Simulation summary

m-hafnium oxide, H interstitial defect next to a H interstitial defect (H_i–H_i), total magnetic moment 1 μB for q = -1 and 0 μB for q = -2, metastable configuration at q = -2; DD-r2SCAN (remark: one charge is never the lowest (negative U); the pair isn't bound at some charges; one vibration describes it poorly; such values missed their lab check); dimensionless Huang–Rhys coupling constant S for the defect relaxing in charge state -1 from its charge -2 geometry: 25; effective vibrational energy ħΩ of the charge -1 state along the -1/-2 configuration coordinate: 108 meV; dimensionless Huang–Rhys coupling constant S for the defect relaxing in charge state -2 from its charge -1 geometry: 55; effective vibrational energy ħΩ of the charge -2 state along the -1/-2 configuration coordinate: 40 meV
α-quartz silica, Nb-on-Si substitution (Nb_Si), total magnetic moment 2 μB for q = -1 and 1 μB for q = -2; HSE06 (remark: a lower electronic state was found; one vibration describes it poorly; such values missed their lab check); dimensionless Huang–Rhys coupling constant S for the defect relaxing in charge state -1 from its charge -2 geometry: 72; effective vibrational energy ħΩ of the charge -1 state along the -1/-2 configuration coordinate: 45 meV; effective vibrational energy ħΩ of the charge -2 state along the -1/-2 configuration coordinate: 42 meV; free-to-bound emission linewidth at 0 K (hole capture in charge state -2): 0.55 eV
wurtzite aluminum nitride [P63mc], Si-on-N substitution (Si_N), total magnetic moment 1 μB for q = +4 and 2 μB for q = +3; HSE06 (remark: it has rearranged away from the named sites; one charge is never the lowest (negative U); an unsure charge correction; one vibration describes it poorly; such values missed their lab check); dimensionless Huang–Rhys coupling constant S for the defect relaxing in charge state +4 from its charge +3 geometry: 27; effective vibrational energy ħΩ of the charge +4 state along the +4/+3 configuration coordinate: 43 meV; dimensionless Huang–Rhys coupling constant S for the defect relaxing in charge state +3 from its charge +4 geometry: 54; effective vibrational energy ħΩ of the charge +3 state along the +4/+3 configuration coordinate: 34 meV; free-to-bound emission linewidth at 0 K (electron capture in charge state +4): 0.47 eV
diamond cubic silicon [Fd-3m], substitutional S impurity next to a Cl interstitial defect (S_Si–Cl_i), total magnetic moment 0 μB for q = +1 and 1 μB for q = 0; HSE06 (remark: it has rearranged away from the named sites; one vibration describes it poorly; such values missed their lab check); dimensionless Huang–Rhys coupling constant S for the defect relaxing in charge state +1 from its charge 0 geometry: 20; effective vibrational energy ħΩ of the charge +1 state along the +1/0 configuration coordinate: 22 meV; effective vibrational energy ħΩ of the charge 0 state along the +1/0 configuration coordinate: 12 meV; free-to-bound emission linewidth at 0 K (hole capture in charge state 0): 0.05 eV
β-Si3N4 [P63/m], P on N's site, on the N site with 3 Si neighbours at a mean 1.74 Å, net spin 1 μB at charge +1 and 0 μB at charge 0, in a metastable form at charge +1; DD-r2SCAN (remark: one charge is never the lowest (negative U); one vibration describes it poorly; such values missed their lab check); dimensionless Huang–Rhys coupling constant S for the defect relaxing in charge state +1 from its charge 0 geometry: 37; effective vibrational energy ħΩ of the charge +1 state along the +1/0 configuration coordinate: 26 meV; dimensionless Huang–Rhys coupling constant S for the defect relaxing in charge state 0 from its charge +1 geometry: 36; effective vibrational energy ħΩ of the charge 0 state along the +1/0 configuration coordinate: 25 meV; free-to-bound emission linewidth at 0 K (electron capture in charge state +1): 0.47 eV
monoclinic gallium oxide, Te-on-O substitution (Te_O), on O bonded to 4 Ga at 2.01 Å on average, magnetization 0 μB per cell at charge +6 and 1 μB per cell at charge +5, not the lowest-energy form at charge +5; HISS (remark: it has rearranged away from the named sites; the same atoms are lower as another defect; one charge is never the lowest (negative U); an unsure charge correction; one vibration describes it poorly; such values missed their lab check); dimensionless Huang–Rhys coupling constant S for the defect relaxing in charge state +6 from its charge +5 geometry: 40; effective vibrational energy ħΩ of the charge +6 state along the +6/+5 configuration coordinate: 51 meV; effective vibrational energy ħΩ of the charge +5 state along the +6/+5 configuration coordinate: 35 meV
monoclinic zirconia [P21/c], Re-on-Zr substitution (Re_Zr), total magnetic moment 1 μB for q = -2 and 0 μB for q = -3; HISS (remark: one charge is never the lowest (negative U); the spin is unsure; one vibration describes it poorly; such values missed their lab check); dimensionless Huang–Rhys coupling constant S for the defect relaxing in charge state -2 from its charge -3 geometry: 48; effective vibrational energy ħΩ of the charge -2 state along the -2/-3 configuration coordinate: 21 meV; dimensionless Huang–Rhys coupling constant S for the defect relaxing in charge state -3 from its charge -2 geometry: 36; effective vibrational energy ħΩ of the charge -3 state along the -2/-3 configuration coordinate: 25 meV
α-alumina, Ir-on-Al substitution (Ir_Al), total magnetic moment 2 μB for q = -2 and 1 μB for q = -3; r2SCAN (remark: one charge is never the lowest (negative U); the spin is unsure; one vibration describes it poorly; such values missed their lab check); dimensionless Huang–Rhys coupling constant S for the defect relaxing in charge state -2 from its charge -3 geometry: 100; effective vibrational energy ħΩ of the charge -2 state along the -2/-3 configuration coordinate: 21 meV; effective vibrational energy ħΩ of the charge -3 state along the -2/-3 configuration coordinate: 30 meV; free-to-bound emission linewidth at 0 K (hole capture in charge state -3): 0.57 eV
alpha-gallium nitride, F-on-N substitution (F_N), total magnetic moment 0 μB for q = +2 and 1 μB for q = +1; r2SCAN (remark: one charge is never the lowest (negative U); one vibration describes it poorly; such values missed their lab check); dimensionless Huang–Rhys coupling constant S for the defect relaxing in charge state +2 from its charge +1 geometry: 35; effective vibrational energy ħΩ of the charge +2 state along the +2/+1 configuration coordinate: 30 meV; effective vibrational energy ħΩ of the charge +1 state along the +2/+1 configuration coordinate: 26 meV; free-to-bound emission linewidth at 0 K (hole capture in charge state +1): 0.48 eV
4H-silicon carbide, P-on-Si substitution next to a H interstitial defect (P_Si–H_i), at the h site of Si, total magnetic moment 0 μ_B for q = +2 and 1 μ_B for q = +1, metastable configuration for q = +2; r2SCAN (remark: one charge is never the lowest (negative U); the pair isn't bound at some charges; one vibration describes it poorly; such values missed their lab check); dimensionless Huang–Rhys coupling constant S for the defect relaxing in charge state +2 from its charge +1 geometry: 10; effective vibrational energy ħΩ of the charge +2 state along the +2/+1 configuration coordinate: 118 meV; effective vibrational energy ħΩ of the charge +1 state along the +2/+1 configuration coordinate: 111 meV
zinc-blende SiGe [F-43m], interstitial Si, an ordered alloy, net spin 0 μB at charge +2 and 1 μB at charge +1; HISS (remark: it has rearranged away from the named sites; one charge is never the lowest (negative U); one vibration describes it poorly; such values missed their lab check); dimensionless Huang–Rhys coupling constant S for the defect relaxing in charge state +2 from its charge +1 geometry: 47; effective vibrational energy ħΩ of the charge +2 state along the +2/+1 configuration coordinate: 21 meV; dimensionless Huang–Rhys coupling constant S for the defect relaxing in charge state +1 from its charge +2 geometry: 8.5; effective vibrational energy ħΩ of the charge +1 state along the +2/+1 configuration coordinate: 12 meV
HfSiO4 [I41/amd], interstitial H, net spin 1 μB at charge 0 and 0 μB at charge -1; HISS (remark: one charge is never the lowest (negative U); one vibration describes it poorly; such values missed their lab check); dimensionless Huang–Rhys coupling constant S for the defect relaxing in charge state 0 from its charge -1 geometry: 53; effective vibrational energy ħΩ of the charge 0 state along the 0/-1 configuration coordinate: 39 meV; dimensionless Huang–Rhys coupling constant S for the defect relaxing in charge state -1 from its charge 0 geometry: 55; effective vibrational energy ħΩ of the charge -1 state along the 0/-1 configuration coordinate: 50 meV; free-to-bound emission linewidth at 0 K (electron capture in charge state 0): 0.86 eV; free-to-bound emission linewidth at 0 K (hole capture in charge state -1): 0.69 eV
ordered Hf0.5Zr0.5O2 [Pc], Pt-on-Hf substitution (Pt_Hf), total magnetic moment 1 μB for q = -1 and 0 μB for q = -2, metastable configuration at q = -2; DD-r2SCAN (remark: one vibration describes it poorly; such values missed their lab check); dimensionless Huang–Rhys coupling constant S for the defect relaxing in charge state -1 from its charge -2 geometry: 42; effective vibrational energy ħΩ of the charge -1 state along the -1/-2 configuration coordinate: 29 meV; dimensionless Huang–Rhys coupling constant S for the defect relaxing in charge state -2 from its charge -1 geometry: 44; effective vibrational energy ħΩ of the charge -2 state along the -1/-2 configuration coordinate: 30 meV; free-to-bound emission linewidth at 0 K (electron capture in charge state -1): 0.53 eV